Within optB88-vdW//r²SCAN+rVV10, (2,4-dimethylpentadienyl)(ethylcyclopentadienyl)ruthenium adsorbed on a full inhibitor layer of trimethoxy(propyl)silane (bound by Si(nPr)(OMe)3 + H* → SiC5H13O2* + CH4O; 2.8 per nm²), less one molecule per cell, on amorphous SiO2 with 4.1 OH/nm² (supercell area of 1.45 nm²) (remark: not checked against measurements; one patch of a glass that a learned potential made; the slab has a lower form) is found to have a molecular ΔE_ads (negative for binding) of -1.24 eV.
Within r²SCAN on HSE06 geometries, Cl on O's site in monoclinic ZrO2 (P21/c) (charge 0, spin 1/2, on the O site with 3 Zr at a mean 2.09 Å, about C1 symmetry, nucleus: Cl with 3 Zr at 2.44 to 2.60 Å and 3 O at 2.64 to 2.71 Å, part of the defect, 2.44 Å from the atom with the most spin) is found to have a ³⁵Cl nuclear quadrupole coupling constant e²qQ/h of 9.72 MHz and an integrated spin magnetization in the atom's Voronoi volume of 0.014 electrons.
Within r2SCAN, C on Al's site in wurtzite AlN (P63mc) (charge +1, C3v symmetry, local vibrational mode: the only one, mostly of atoms other than the defect's C, in a phonon gap) (remark: its lab check passed, but had no case like this) is found to have a Δω_harm (¹²C→¹³C at defect C) of -2.3 cm^-1 and a ν_harm(¹⁵N) − ν_harm(¹⁴N) for substitution of one N at a distance of 1.57 Å from the defect C of -4.1 cm^-1.
gaseous WCp(CO)(NO) (name: carbonyl(cyclopentadienyl)(nitrosyl)tungsten) was studied in ωB97M-V//ωB97X-D3(BJ) (remark: a ground state's spin is unsure), where its electronic energy difference (triplet minus singlet) equals 0.04 eV.
A Zn monovacancy neighboring substitutional In on the Zn site (V_Zn–In_Zn) in zincite (ZnO) (charge state -1) was studied in r2SCAN, where its Bader effective charge of an individual Zn atom at a distance of 3.5 Å from the defect center equals 1.27 e, its Bader effective charge of an individual Zn atom at a distance of 3.6 Å from the defect center equals 1.27 e, its average Bader charge of 2 Zn atoms 4.2 Å from the defect center equals 1.27 e and its average Bader charge of 2 Zn atoms 4.4 Å from the defect center equals 1.27 e.
Within HSE06 on r²SCAN geometries, 3C-SiC (F-43m) with Ge on 3.7% of the Si sites (1.8×10²¹ cm⁻³) (periodic array of neutral dopants, at the undoped r2SCAN lattice, no spin-orbit coupling) (remark: not checked against measurements) is found to have a free-carrier-to-dopant ratio n_free/N_dop (carriers in host bands) of 0.00, a calculated undoped host band gap of 2.224 eV and a calculated E_LUMO − E_HOMO of the doped cell over the sampled k-points of 2.230 eV.
Within LAK + Boltzmann transport with a constant mean free path, LuCd3 (Cmcm, No. 63) (structure optimized with r2SCAN, axes chosen so that b > a > c) (remark: not checked against measurements) is found to have an orbital magnetoresistance with the field perpendicular to the current (three-axis average, field × mean free path = 100 T nm) of 2.5 %, an orbital magnetoresistance with the field perpendicular to the current (three-axis average, field × mean free path = 1000 T nm) of 51 %, a three-axis-averaged longitudinal orbital magnetoresistance at Bλ = 100 T·nm of 0.93 % and a three-axis-averaged longitudinal orbital magnetoresistance at Bλ = 1000 T·nm of 16 %.
Within r²SCAN + T-matrix and Boltzmann transport, substitutional Sb on the Al site (Sb_Al) in alpha-Al2O3 (charge state -2, off-center Sb, free-carrier scattering neglected, defect concentration 1×10²⁰ cm⁻³, directionally averaged) (remark: this method missed its lab check on dopants that give free carriers; the defect's scattering is probably a little low; may not be converged in the phonon mesh; the change in the bonds probably reaches beyond the atoms calculated) is found to have a κ_ph at 300 K for a 20 nm phonon-boundary scattering length of 9.33 W/mK, a κ_ph at 300 K for a 100 nm phonon-boundary scattering length of 13.5 W/mK and a κ_ph at 300 K for a 1000 nm phonon-boundary scattering length of 19.1 W/mK.
a-InGaZnO4 with interstitial O (at a site where it rests at charge 0 as a peroxide ion, with O bonded to Ga at 2.04 Å, Zn at 2.16 Å, In at 2.27 Å, and O bonded to Ga at 2.06 Å, Ga at 2.15 Å, In at 2.42 Å) was studied in r2SCAN (remark: a learned potential made the glass; not checked against measurements, and a related check on crystals missed; a single hole may be bound too weakly; one site in one model), where its E_c − ε(0/-) equals 0.54 eV, its E_c − ε(-/2-) equals 0.66 eV, its ε(0/-) − E_v equals 0.89 eV and its ε(-/2-) − E_v equals 0.77 eV.
Within RPBE//rev-vdW-DF2, the reaction cyclo[C(C(C)(CH2))CHCHC(CH2)CHCH]* + O* → cyclo[C(C(C)(CH))CHCHC(CH2)CHCH]* + OH* on Ru(0001) (remark: not checked against measurements) is found to have an energy change of the surface reaction, each species adsorbed on its own of 0.97 eV.
Within HSE06, an O atom (bonded to 2 Si at 1.60 Å with an angle of 138°; 6.1 Å into the amorphous SiO2 from the interface) in a stack of a-Y2O3-coated a-SiO2 (remark: one small model of the interface) is found to have a q_IAO(O) in the ground state of -0.91 e.
the unimolecular decomposition of OsOF(g) to OsO(g) and F(g) was studied in CCSD(T)//ωB97X-D3(BJ) (remark: not checked against measurements; some of this molecule's thresholds have a large triples correction; a ground state's spin is unsure; lacks the spin-orbit correction), where its BDE at 0 K equals 5.56 eV.